First-principles data

Within r²SCAN+D3(BJ)-ATM, Hg2Zn2SeS3 [C2] is found to have an electron band mass of 0.10 m₀.

TiV2C2 [Immm] was studied in PET-OMAD-S (machine-learned potential), where its formation enthalpy equals -0.72 eV per atom.

CsKAg2O4 [C2] was studied in TM, where its volume equals 22.1 Å³/atom.

Within PBEsol+D3(BJ), In2AlP2Sb [P3m1] (same cell size and shape as In2GaP2Sb) is found to have a density of states N(E) averaged over approximately EF ± 0.2 eV of 0.060 states/eV per atom.

MgZnO2 [R3m] was studied in G0W0+BSE, where its refractive index at 589 nm including excitonic effects equals 1.948.

Within r2SCAN, Pt5GaP [P4/mmm] (-3% [110] uniaxial strain) is found to have a lowest zone-centre optic mode frequency (negative when imaginary) of 58.09 cm^-1.

Pt2Ag5 [C2/m] was studied in r²SCAN+rVV10, where its formation enthalpy equals -0.01 eV per atom.

NbW2Mo2C5 [P3m1] was studied in WC (remark: doubtful: it includes the strain energy of another functional's geometry), where its formation enthalpy equals -0.26 eV per atom.